DFT results

## wurtzite AlN(10-10) slab in P63mc, 8.1 Å film
MS2 results
ionization potential (IP): 5.7 eV
experiment: AlN (P63mc): ionisation energy 9.5 eV (air-exposed epitaxial film, unchanged after sputter and anneal, synchrotron ARUPS)

## MgCdZn2Si2O8 in C2/m
DFT (PBEsol) results
electron band mass: 0.31 m_0

## β-quartz GeO2 in P6222
DFT (PBE) results
mass density: 3.441 g/cm3
a-axis lattice constant: 5.426 Å
cell parameter along the c axis: 5.941 Å
experiment: GeO2 (rutile structure, P42/mnm): density 6.279 g/cm³ (298 K)

## Cs2HF(11-20) slab in R-3m, 8.8 Å film
DFT (PBE) results
surface energy σ: 0.2 J/m^2

## Si2CGe(100) slab in Pmn21, 8.1 Å film
DFT (PBEsol) results
surface energy σ: 0.8 J/m^2

## CoNiSi2(110) slab in Pmm2, 6.6 Å film
DFT (PBE) results
vacuum work function: 4.8 eV

## GeSiN2O(001) slab in P21, 19.2 Å film
PET-OMAD-S (machine-learned potential) results
surface energy σ: 1.6 J/m^2

## Ti2SnSi3O12 in P1
HSEsol results
calculated energy band gap: 5.4 eV

## WCu5 in P6322
revPBE results
D(E) averaged from about 0.4 eV below to about 0.4 eV above EF: 0.639 states/eV per atom

## Ni3In2Sb2(010) slab in Cm, 10.2 Å film
r2SCAN meta-GGA results
D(E) averaged from about 0.2 eV below to about 0.2 eV above EF: 0.563 states/eV per atom

## MnFeNi2Pt4 in I4/mmm
PET-OMat-S (machine-learned potential) results
incompressibility: 146 GPa

## MgSn3O4 in Pmm2, freestanding sheet, 2 layers
revTPSS results
calculated energy band gap: 1.1 eV

## SnSi2Ge3N8 in Pm
DFT (PBEsol) results
calculated energy band gap: 2.2 eV

## VTaNbC3 in P3m1, point defect Ti_Nb, 1 in 4
r2SCAN meta-GGA results
remark: doubtful: the cells may differ in a second way, such as a distortion that only some of them made, so their differences needn't come from the stated change
substitutional energy: -1.1 eV

## BeZn3S4 in P-43m
DFT (PBE) results
mean high-frequency relative permittivity: 5.745
directionally averaged long-wavelength refractive index: 2.397
birefringence Δn (ne − no): 0.000

## SnSi7 in P3m1, neutral point defect Vac_Si (site 7 of 7), 32-atom cell
DFT (PBEsol) results
average outward breathing displacement of the defect's nearest neighbours: -0.113 Å
maximum change in position of a host atom: 0.402 Å

## Hf3Ge2(100) slab in P4/mbm, 14.2 Å film
r2SCAN meta-GGA results
D(E) averaged from about 0.2 eV below to about 0.2 eV above EF: 0.677 states/eV per atom

## NbOBrI in C2, freestanding sheet, 1 layer
HSE06 hybrid DFT results
calculated lowest direct band-gap energy E_dir: 1.891 eV

## rock-salt PbTe in Fm-3m, (001) surface, 12.9 Å film
HSE06@PBE results
ionization potential (IP): 4.8 eV
experiment: PbTe (Fm-3m): ionisation energy 4.9 eV (photoemission threshold)

## V2AlC MAX phase in P63/mmc, neutral V vacancy, 32-atom cell
revTPSS results
D(E) averaged from about 0.4 eV below to about 0.4 eV above EF: 0.544 states/eV per atom

## Sc2O2S in P63/mmc, Ti substituting for Sc, 1 in 12
DFT (PBEsol) results
a-axis lattice constant: 3.501 Å
cell parameter along the c axis: 12.41 Å
average nearest-neighbor distance at the 4-coordinate dopant site: 2.046 Å
per-atom volume change ΔV/V0: -0.843 %

## In2Al5(100) slab in C2/m, 4.5 Å film
DFT-LDA results
vacuum work function: 4.4 eV

## Sn3Ge3SeS2Te3 in Cm
DFT (PBEsol) results
average nearest-neighbor distance around Se (CN = 6): 2.892 Å
average nearest-neighbor distance around S (CN = 6): 2.842 Å

## CsCl-type RuSi in Pm-3m, (110) surface, 12.4 Å film
DFT (PBEsol) results
vacuum work function: 5.0 eV